1. KTP-type NaTiO(AsO<sub>4</sub>): r²SCAN, at 0 K, by one route spontaneous polarisation 25.9 μC/cm²
2. tetragonal BiGaO<sub>3</sub> (P4mm): r²SCAN, at 0 K, by one route spontaneous polarisation 152.3 μC/cm²
3. monoclinic K<sub>5</sub>Ti<sub>3</sub>O<sub>6</sub>F<sub>5</sub> (P2<sub>1</sub>): r²SCAN+rVV10, at 0 K, by one route spontaneous polarisation 26.0 μC/cm²
4. triclinic KNaSn<sub>2</sub>O<sub>3</sub> (P1): PBEsol, at 0 K, by one route spontaneous polarisation 8.9 μC/cm²
5. orthorhombic TiO(OH)<sub>2</sub> (Amm2): r²SCAN+rVV10, at 0 K, by one route spontaneous polarisation 81.4 μC/cm²
6. orthorhombic Ag<sub>2</sub>CdO(CO<sub>3</sub>) (Pmn2<sub>1</sub>): r²SCAN+rVV10, at 0 K, by one route spontaneous polarisation 15.7 μC/cm²
7. trigonal HF·H<sub>2</sub>O (P3): r²SCAN+rVV10, at 0 K, by one route spontaneous polarisation 37.7 μC/cm²
8. monoclinic PbLu<sub>2</sub>F<sub>8</sub> (C2/m): r²SCAN, at 0 K, by one route spontaneous polarisation 0.0 μC/cm²
9. orthorhombic Ag<sub>2</sub>InS<sub>2</sub>I (Pnma): r²SCAN+rVV10, at 0 K, by one route spontaneous polarisation 0.0 μC/cm²
10. monoclinic AgTmGe<sub>2</sub>Se<sub>4</sub> (Cm): r²SCAN+rVV10, at 0 K, by one route spontaneous polarisation 41.0 μC/cm²